DFT results

TaTiSe4 (space group P-3m1, No. 164); r2SCAN+D3(BJ); formation energy: -1.11 eV per atom